First-principles data

At the r2SCAN meta-GGA level, a neutral vacancy on the oxygen sublattice in bismuth iridium oxide Bi3IrO7 (P-1, triclinic) (2i site at (0.47, 0.36, 0.17), O-rich conditions) shows a unrelaxed formation energy of 2.93 eV and a change of net moment of 0.1 μB.
At the r2SCAN meta-GGA level, a neutral vacancy on the rhodium sublattice in B2 rhodium aluminide (Pm-3m, cubic) (Rh-rich regime) shows a formation energy of 2.02 eV.
At the r2SCAN with HSE06 band edges level, a vacancy on the barium sublattice in barium hafnium oxide Ba2HfO4 (I4/mmm, tetragonal) (in the growth limit that most favours this defect) shows a formation energy with Fermi level in mid gap of 0.85 eV.
At the r2SCAN with HSE06 band edges level, chromium on the molybdenum site in ErMoO4Cl (C2/m, monoclinic) (in the growth limit that most favours this defect) (remark: further charges may be stable) shows a formation energy with Fermi level at valence band top (charge 0) of 1.64 eV, a formation energy with Fermi level at valence band top (charge -1) of 4.10 eV and a formation energy with Fermi level at valence band top (charge -2) of 7.36 eV.
According to CCSD(T) embedded in RPA+, Fe migration by the interstitial mechanism in BN (zinc-blende, charge 0, unpaired electrons: 2) (remark: this method missed its lab check) has a migration barrier (in all three dimensions) of 1.03 eV.
At the r2SCAN+rVV10 with HSE06 band edges level, tin on the indium site in indium aluminum antimonide InAl3Sb4 (P-43m, cubic) (remark: further charges may be stable) shows a transition level above valence band (+1/-1) of 1.45 eV and a transition level below conduction band (+1/-1) of 0.05 eV.
Experiment gives PbS (Fm-3m) an electron affinity of 4.6 eV (300 K). At the HSE06 hybrid DFT level, the (210) surface of galena (PbS) (Fm-3m) (ending in half a plane of PbS over PbS, from the bulk band edges) shows an electron affinity of 3.63 eV.
At the r2SCAN meta-GGA level, carbon on the oxygen site adjacent to zirconium on the hafnium site in m-hafnium oxide shows a lowest energy found relative to the nearest pair (charge -2, 4.6 Å apart) of 0.10 eV and a lowest energy found relative to the nearest pair (charge -2, 4.92 Å apart) of 0.08 eV.
At the r2SCAN with HSE06 band edges level, interstitial oxygen in potassium cadmium oxide K2CdO2 (Pbcn, orthorhombic) (in the growth limit that most favours this defect) shows a formation energy with Fermi level at valence band top (charge 0) of 1.06 eV, a formation energy with Fermi level at valence band top (charge -1) of 3.38 eV and a formation energy with Fermi level at valence band top (charge -2) of 5.87 eV.
At the r2SCAN+rVV10 level, a CaY2Te2Se2(10-1) slab (P2/m, monoclinic) (a half-occupied layer of YSe2 termination above Te, from the bulk band edges) shows an ionization potential of 5.89 eV.
At the r2SCAN meta-GGA level, the (011) facet of CrN (chromium nitride) (Immm, orthorhombic) (a half-occupied layer of N termination above Cr) shows a filled surface states above valence top of 0.12 eV and a tensile surface stress averaged over directions of 0.7 N/m.
At the HSE06 hybrid DFT level, chlorine on the sulfur site in strontium magnesium sulfide SrMg2S3 (P-3m1, trigonal) (at (0, 0, 0.5) on the 1b Wyckoff position) shows a transition level above valence band (+1/0) of 3.50 eV and a transition level below conduction band (+1/0) of 0.03 eV.
At the r2SCAN meta-GGA level, the (10-10) surface of La3MgAlS7 (P63) (ending in half a plane of Mg over S, from the bulk band edges) shows an electron affinity of 2.31 eV.
At the r2SCAN+rVV10 with HSE06 band edges level, Si on Al's site in Al2SbAs (P-4m2) (in the growth that favours it most) shows a formation energy with Fermi level in mid gap of 0.74 eV.
At the r2SCAN+rVV10 level, a HgCd2Te2Se(110) slab (Cmc21, orthorhombic) (HgCdTeSe termination above Cd, from the bulk band edges) shows an ionization potential of 5.46 eV.
According to r2SCAN+rVV10 with HSE06 band edges, tellurium on the bromine site in potassium indium bromide KInBr3 (P-3, trigonal) (6g site at (0.09, 0.39, 0.12), under growth conditions most favorable to the defect) has a formation energy with Fermi level at valence band top (charge +1) of -0.18 eV, a formation energy with Fermi level at valence band top (charge 0) of 1.06 eV and a formation energy with Fermi level at valence band top (charge -1) of 3.06 eV.
According to r2SCAN+rVV10 with HSE06 band edges, interstitial selenium in cadmium zinc selenide CdZnSe2 (P-4m2, tetragonal) (in the growth limit that most favours this defect) has a formation energy with Fermi level in mid gap of 1.46 eV.
At the r2SCAN meta-GGA level, V2P5O16 (P2/c, monoclinic) shows a nearest neighbours (P–O) of 1.49 Å and a nearest neighbours (V–O) of 1.88 Å.
At the r2SCAN with HSE06 band edges level, nitrogen on the oxygen site in LiNbO3-type zinc metatitanate (R3c, rhombohedral) shows a zero phonon line (electron capture at charge 0) of 2.90 eV, a relaxation energy (electron capture at charge 0) of 1.00 eV, a mean phonon energy (electron capture at charge 0) of 61 meV, a lower bound on the Huang Rhys factor (electron capture at charge 0) of 16.6, a classical barrier to nonradiative capture (electron capture at charge 0) of 0.89 eV and an emission peak if radiative (electron capture at charge 0) of 1.89 eV.
At the r2SCAN with HSE06 band edges level, interstitial H in MgIn2S4 (Fd-3m) shows a transition level above valence band (+1/-1) of 2.26 eV and a transition level below conduction band (+1/-1) of 0.49 eV.
According to r2SCAN meta-GGA, the (101) surface of YZr2N3 (I4/mmm) (ending in half a plane of Y over N) has a tensile surface stress averaged over directions of 0.8 N/m.
According to r2SCAN meta-GGA, the (100) surface of NdYbS3 (Cmcm) (ending in NdYbS3 over NdYbS3) has an outer atoms move out from slab middle (Nd) of -0.23 Å and an outer atoms move out from slab middle (Yb) of -0.23 Å.
At the PBE0 level, Ge on Zr's site next to N on O's site in monoclinic ZrO2 (P21/c) shows a binding energy (positive if they attract) (Ge_Zr(0) + N_O(+4) → Ge_Zr–N_O(+4)) of 1.67 eV, a binding energy (positive if they attract) (Ge_Zr(0) + N_O(+1) → Ge_Zr–N_O(+1)) of 1.30 eV, a binding energy (positive if they attract) (Ge_Zr(0) + N_O(-1) → Ge_Zr–N_O(-1)) of 0.42 eV and a binding energy (positive if they attract) (Ge_Zr(-2) + N_O(-1) → Ge_Zr–N_O(-3)) of -0.60 eV.
According to r2SCAN with HSE06 band edges, F on Se's site in CuScHfSe4 (Imma) (site 8i at 0.24 0.25 0.01, in the growth that favours it most) (remark: further charges may be stable) has a formation energy with Fermi level in mid gap of 1.10 eV.
According to r2SCAN+U, a cubic perovskite potassium manganese fluoride(210) slab (a half-occupied layer of KF termination above MnF2) has an outer atoms move out from slab middle (F) of -0.28 Å and an outer atoms move out from slab middle (K) of -0.31 Å.
At the r2SCAN with HSE06 band edges level, interstitial nitrogen in indium aluminum nitride In2AlN3 (Cmc21, orthorhombic) shows an emission width at 300 K (electron capture at charge +2) of 0.64 eV.
According to r2SCAN meta-GGA, an ilmenite-type CuVO3(10-11) slab (R-3, rhombohedral) (O termination above Cu) has a filled surface states above valence top of 0.12 eV and a tensile surface stress averaged over directions of -0.2 N/m.
At the r2SCAN+rVV10 with HSE06 band edges level, antisite magnesium on the indium sublattice in magnesium indium selenide Mg2In2Se5 (P-3m1, trigonal) shows a transition level above valence band (0/-1) of 0.47 eV and a transition level below conduction band (0/-1) of 0.98 eV.
At the r2SCAN with HSE06 band edges level, fluorine on the oxygen site in Sr2Sb2O2Se3 (C2/m, monoclinic) (in the growth limit that most favours this defect) (remark: By its imaginary polar vibration the perfect crystal would distort at 0 K, and these numbers are for the undistorted form) shows a formation energy with Fermi level at valence band top (charge +1) of 0.47 eV, a formation energy with Fermi level at valence band top (charge 0) of 1.28 eV and a formation energy with Fermi level at valence band top (charge -1) of 2.21 eV.
According to HSE06 hybrid DFT, magnesium on the titanium site adjacent to hydrogen in an interstitial position in rutile (titanium dioxide) (remark: sensitive to the host's soft mode; the host may rearrange around Mg_Ti–H_i(+2); the host may rearrange around Mg_Ti–H_i(+1)) has a transition level above valence band (+2/+1) of 0.30 eV and a transition level below conduction band (+2/+1) of 3.08 eV.
According to r2SCAN meta-GGA, the (110) facet of Sr21In8Pb7 intermetallic (Fm-3m, cubic) (Sr termination above 2 Pb, 2 Sr and 4 Sr) has a work function of 3.24 eV.
According to r2SCAN+rVV10 with HSE06 band edges, silicon on the gallium site in CuGaTeSe (Cc, monoclinic) (remark: further charges may be stable) has a transition level above valence band (+1/-1) of 1.20 eV and a transition level below conduction band (+1/-1) of 0.16 eV.